Calculated properties

r²SCAN run on tetragonal IrRh₄Ti₅ (P4/mmm, No. 123) finished: K0 = 203 GPa
r²SCAN run on tetragonal BiInPd₂Hf₂ (I4̄2d, No. 122) finished: K0 = 123 GPa
r2SCAN+rVV10 run on K2LaCl5 (Pnma) finished: K0 = 23 GPa
r²SCAN run on orthorhombic CuRh₂Ti₃ (Cmmm, No. 65) finished: K0 = 185 GPa
r²SCAN run on orthorhombic NiNb₃ (Cmmm, No. 65) finished: K0 = 186 GPa
r2SCAN+U+rVV10 run on tetragonal FeCs₄SbCl₁₂ (P4/mmm, No. 123) finished: K0 = 15 GPa
r2SCAN+rVV10 run on rhombohedral Tl₃SbS₃ (R3m, No. 160) finished: K0 = 25 GPa
r2SCAN+rVV10 run on monoclinic MnTe₂S₆ (C2/m, No. 12) finished: K0 = 29 GPa
r²SCAN run on tetragonal Zn₂CuSc₃ (P4/mmm, No. 123) finished: K0 = 87 GPa
r²SCAN run on orthorhombic NbTaSi (Fmmm, No. 69) finished: K0 = 215 GPa
r²SCAN run on monoclinic AuMnSe₄ (P2/m, No. 10) finished: K0 = 36 GPa
r²SCAN run on double perovskite InSr₂SbO₆ finished: K0 = 153 GPa